At the AMSET without the carriers' screening of phonons (r²SCAN's bands fitted to HSE06's, with spin-orbit coupling) level, tetragonal barium dioxide in I4/mmm shows a mobility of electrons at 900 K by AMSET of 4 cm²/(V s), a peak power factor with electrons at 900 K by AMSET of 2.5 μW/(cm K²), a Seebeck coefficient with 10¹⁹ electrons per cm³ at 900 K by AMSET of -380 μV/K, a peak figure of merit with electrons at 900 K for an assumed lattice of 0.18, a mobility of electrons at 900 K by AMSET along the second-best axis of 5 cm²/(V s) and a rate at which polar phonons scatter electrons in the pure crystal at 900 K of 879.6 per ps.
According to AMSET without the carriers' screening of phonons (r²SCAN's bands fitted to HSE06's, with spin-orbit coupling), monoclinic CaZn2Te3 in Cc has a mobility of electrons at 900 K by AMSET of 48 cm²/(V s), a peak power factor with electrons at 900 K by AMSET of 4.3 μW/(cm K²), a Seebeck coefficient with 10¹⁹ electrons per cm³ at 900 K by AMSET of -242 μV/K, a peak figure of merit with electrons at 900 K for an assumed lattice of 0.32, a mobility of electrons at 900 K by AMSET along the second-best axis of 39 cm²/(V s) and a rate at which polar phonons scatter electrons in the pure crystal at 900 K of 129.2 per ps.
According to AMSET, without screening, in r²SCAN with spin-orbit coupling, BiAlTeO6 in P312 (temperature: 900, carriers: electrons, doping: 19) has a mobility of electrons at 900 K by AMSET of 2 cm²/(V s), a Seebeck coefficient with 10¹⁹ electrons per cm³ at 900 K by AMSET of -412 μV/K and a peak power factor with electrons at 900 K by AMSET of 2.3 μW/(cm K²).
At the AMSET without the carriers' screening of phonons (r²SCAN's bands fitted to HSE06's, with spin-orbit coupling) level, tetragonal Li2PbSiS4 in I-42m shows a mobility of electrons at 900 K by AMSET of 5 cm²/(V s), a peak power factor with electrons at 900 K by AMSET of 4.0 μW/(cm K²), a Seebeck coefficient with 10¹⁹ electrons per cm³ at 900 K by AMSET of -406 μV/K, a peak figure of merit with electrons at 900 K for an assumed lattice of 0.30, a mobility of electrons at 900 K by AMSET along the second-best axis of 6 cm²/(V s) and a rate at which polar phonons scatter electrons in the pure crystal at 900 K of 671.7 per ps.
According to AMSET without the carriers' screening of phonons (r²SCAN's bands fitted to HSE06's, with spin-orbit coupling), cubic ordered Cd0.75Zn0.25Se in P-43m has a mobility of electrons at 900 K by AMSET of 98 cm²/(V s), a peak power factor with electrons at 900 K by AMSET of 4.6 μW/(cm K²), a Seebeck coefficient with 10¹⁹ electrons per cm³ at 900 K by AMSET of -186 μV/K, a peak figure of merit with electrons at 900 K for an assumed lattice of 0.33, a mobility of electrons at 900 K by AMSET along the second-best axis of 98 cm²/(V s) and a rate at which polar phonons scatter electrons in the pure crystal at 900 K of 118.7 per ps.
At the AMSET without the carriers' screening of phonons (r²SCAN's bands fitted to HSE06's, with spin-orbit coupling) level, hexagonal BaZn(CO3)F2 in P63/m shows a mobility of electrons at 900 K by AMSET of 3 cm²/(V s), a peak power factor with electrons at 900 K by AMSET of 1.3 μW/(cm K²), a Seebeck coefficient with 10¹⁹ electrons per cm³ at 900 K by AMSET of -353 μV/K, a peak figure of merit with electrons at 900 K for an assumed lattice of 0.11, a mobility of electrons at 900 K by AMSET along the second-best axis of 3 cm²/(V s) and a rate at which polar phonons scatter electrons in the pure crystal at 900 K of 982.1 per ps.
At the AMSET without the carriers' screening of phonons (r²SCAN's bands fitted to HSE06's, with spin-orbit coupling) level, monoclinic InGaSnO5 in P2/m shows a mobility of electrons at 900 K by AMSET of 18 cm²/(V s), a peak power factor with electrons at 900 K by AMSET of 2.4 μW/(cm K²), a Seebeck coefficient with 10¹⁹ electrons per cm³ at 900 K by AMSET of -257 μV/K, a peak figure of merit with electrons at 900 K for an assumed lattice of 0.18, a mobility of electrons at 900 K by AMSET along the second-best axis of 18 cm²/(V s) and a rate at which polar phonons scatter electrons in the pure crystal at 900 K of 329.0 per ps.
According to AMSET without the carriers' screening of phonons (r²SCAN's bands fitted to HSE06's, with spin-orbit coupling), rock-salt indium mononitride in Fm-3m has a mobility of electrons at 900 K by AMSET of 138 cm²/(V s), a peak power factor with electrons at 900 K by AMSET of 4.6 μW/(cm K²), a Seebeck coefficient with 10¹⁹ electrons per cm³ at 900 K by AMSET of -158 μV/K, a peak figure of merit with electrons at 900 K for an assumed lattice of 0.30, a mobility of electrons at 900 K by AMSET along the second-best axis of 138 cm²/(V s) and a rate at which polar phonons scatter electrons in the pure crystal at 900 K of 101.8 per ps.
According to AMSET without the carriers' screening of phonons (r²SCAN's bands fitted to HSE06's, with spin-orbit coupling), monoclinic Zn2HfO4 in C2/m has a mobility of electrons at 900 K by AMSET of 9 cm²/(V s), a peak power factor with electrons at 900 K by AMSET of 2.1 μW/(cm K²), a Seebeck coefficient with 10¹⁹ electrons per cm³ at 900 K by AMSET of -296 μV/K, a peak figure of merit with electrons at 900 K for an assumed lattice of 0.16, a mobility of electrons at 900 K by AMSET along the second-best axis of 9 cm²/(V s) and a rate at which polar phonons scatter electrons in the pure crystal at 900 K of 461.8 per ps.
According to AMSET without the carriers' screening of phonons (r²SCAN's bands fitted to HSE06's, with spin-orbit coupling), monoclinic MgZn2Se3 in Cc has a mobility of electrons at 900 K by AMSET of 62 cm²/(V s), a peak power factor with electrons at 900 K by AMSET of 4.6 μW/(cm K²), a Seebeck coefficient with 10¹⁹ electrons per cm³ at 900 K by AMSET of -218 μV/K, a peak figure of merit with electrons at 900 K for an assumed lattice of 0.32, a mobility of electrons at 900 K by AMSET along the second-best axis of 60 cm²/(V s) and a rate at which polar phonons scatter electrons in the pure crystal at 900 K of 144.1 per ps.
According to AMSET without the carriers' screening of phonons (r²SCAN's bands fitted to HSE06's, with spin-orbit coupling), tetragonal Tl2HgSnSe4 in I-42m has a mobility of electrons at 900 K by AMSET of 10 cm²/(V s), a peak power factor with electrons at 900 K by AMSET of 13.7 μW/(cm K²), a Seebeck coefficient with 10¹⁹ electrons per cm³ at 900 K by AMSET of -436 μV/K, a peak figure of merit with electrons at 900 K for an assumed lattice of 0.75, a mobility of electrons at 900 K by AMSET along the second-best axis of 9 cm²/(V s) and a rate at which polar phonons scatter electrons in the pure crystal at 900 K of 337.6 per ps.
At the AMSET without the carriers' screening of phonons (r²SCAN's bands fitted to HSE06's, with spin-orbit coupling) level, stishovite (silicon(IV) oxide) in P42/mnm shows a mobility of electrons at 900 K by AMSET of 13 cm²/(V s), a peak power factor with electrons at 900 K by AMSET of 2.1 μW/(cm K²), a Seebeck coefficient with 10¹⁹ electrons per cm³ at 900 K by AMSET of -285 μV/K, a peak figure of merit with electrons at 900 K for an assumed lattice of 0.17, a mobility of electrons at 900 K by AMSET along the second-best axis of 12 cm²/(V s) and a rate at which polar phonons scatter electrons in the pure crystal at 900 K of 261.0 per ps.
According to AMSET without the carriers' screening of phonons (r²SCAN's bands fitted to HSE06's, with spin-orbit coupling), monoclinic Ba2ZnSi2O7 in C2/c has a mobility of electrons at 900 K by AMSET of 5 cm²/(V s), a peak power factor with electrons at 900 K by AMSET of 1.7 μW/(cm K²), a Seebeck coefficient with 10¹⁹ electrons per cm³ at 900 K by AMSET of -324 μV/K, a peak figure of merit with electrons at 900 K for an assumed lattice of 0.13, a mobility of electrons at 900 K by AMSET along the second-best axis of 5 cm²/(V s) and a rate at which polar phonons scatter electrons in the pure crystal at 900 K of 725.6 per ps.
At the AMSET without the carriers' screening of phonons (r²SCAN's bands fitted to HSE06's, with spin-orbit coupling) level, pyrite-type MgSe2 shows a mobility of electrons at 900 K by AMSET of 6 cm²/(V s), a peak power factor with electrons at 900 K by AMSET of 15.6 μW/(cm K²), a Seebeck coefficient with 10¹⁹ electrons per cm³ at 900 K by AMSET of -544 μV/K, a peak figure of merit with electrons at 900 K for an assumed lattice of 1.00, a mobility of electrons at 900 K by AMSET along the second-best axis of 6 cm²/(V s) and a rate at which polar phonons scatter electrons in the pure crystal at 900 K of 293.6 per ps.
According to AMSET without the carriers' screening of phonons (r²SCAN's bands fitted to HSE06's, with spin-orbit coupling), tetragonal ordered Mg0.25Cd0.25Zn0.5O in I-42m has a mobility of electrons at 900 K by AMSET of 23 cm²/(V s), a peak power factor with electrons at 900 K by AMSET of 3.3 μW/(cm K²), a Seebeck coefficient with 10¹⁹ electrons per cm³ at 900 K by AMSET of -265 μV/K, a peak figure of merit with electrons at 900 K for an assumed lattice of 0.24, a mobility of electrons at 900 K by AMSET along the second-best axis of 22 cm²/(V s) and a rate at which polar phonons scatter electrons in the pure crystal at 900 K of 237.9 per ps.
According to AMSET without the carriers' screening of phonons (r²SCAN's bands fitted to HSE06's, with spin-orbit coupling), ilmenite CdSnO3 in R-3 has a mobility of electrons at 900 K by AMSET of 25 cm²/(V s), a peak power factor with electrons at 900 K by AMSET of 2.9 μW/(cm K²), a Seebeck coefficient with 10¹⁹ electrons per cm³ at 900 K by AMSET of -241 μV/K, a peak figure of merit with electrons at 900 K for an assumed lattice of 0.21, a mobility of electrons at 900 K by AMSET along the second-best axis of 26 cm²/(V s) and a rate at which polar phonons scatter electrons in the pure crystal at 900 K of 280.2 per ps.
According to AMSET without the carriers' screening of phonons (r²SCAN's bands fitted to HSE06's, with spin-orbit coupling), cubic ordered Mg0.75Zn0.25O in Pm-3m has a mobility of electrons at 900 K by AMSET of 15 cm²/(V s), a peak power factor with electrons at 900 K by AMSET of 2.2 μW/(cm K²), a Seebeck coefficient with 10¹⁹ electrons per cm³ at 900 K by AMSET of -260 μV/K, a peak figure of merit with electrons at 900 K for an assumed lattice of 0.16, a mobility of electrons at 900 K by AMSET along the second-best axis of 15 cm²/(V s) and a rate at which polar phonons scatter electrons in the pure crystal at 900 K of 350.2 per ps.
According to AMSET, without screening, in r²SCAN+U with spin-orbit coupling, scheelite strontium tungsten oxide in I41/a (temperature: 900, carriers: electrons, doping: 19) has a mobility of electrons at 900 K by AMSET of 0.0 cm²/(V s), a Seebeck coefficient with 10¹⁹ electrons per cm³ at 900 K by AMSET of -610 μV/K and a peak power factor with electrons at 900 K by AMSET of 1.1 μW/(cm K²).
At the AMSET, without screening, in r²SCAN with spin-orbit coupling level, sulvanite-type copper vanadium telluride (temperature: 900, carriers: electrons, doping: 19) shows a mobility of electrons at 900 K by AMSET of 5 cm²/(V s), a Seebeck coefficient with 10¹⁹ electrons per cm³ at 900 K by AMSET of -552 μV/K and a peak power factor with electrons at 900 K by AMSET of 30.9 μW/(cm K²).
According to AMSET without the carriers' screening of phonons (r²SCAN's bands fitted to HSE06's, with spin-orbit coupling), Sr4Cu2O7 in C2/m (temperature: 900, bands: hse06, carriers: electrons, doping: 19) has a mobility of electrons at 900 K by AMSET of 1 cm²/(V s), a mobility of electrons at 900 K by AMSET along the second-best axis of 0.0 cm²/(V s), a share of polar phonons in the pure crystal's scattering of electrons at 900 K of 97 %, a rate at which polar phonons scatter electrons in the pure crystal at 900 K of 1014.0 per ps, a mobility with 10¹⁹ electrons per cm³ at 900 K by AMSET of 1 cm²/(V s) and a conductivity with 10¹⁹ electrons per cm³ at 900 K by AMSET of 1 S/cm.
At the AMSET without the carriers' screening of phonons (r²SCAN's bands fitted to HSE06's, with spin-orbit coupling) level, orthorhombic Ba2WO5 in Pnma shows a mobility of electrons at 900 K by AMSET of 1 cm²/(V s), a peak power factor with electrons at 900 K by AMSET of 1.8 μW/(cm K²), a Seebeck coefficient with 10¹⁹ electrons per cm³ at 900 K by AMSET of -529 μV/K, a peak figure of merit with electrons at 900 K for an assumed lattice of 0.15, a mobility of electrons at 900 K by AMSET along the second-best axis of 0.0 cm²/(V s) and a rate at which polar phonons scatter electrons in the pure crystal at 900 K of 1554.8 per ps.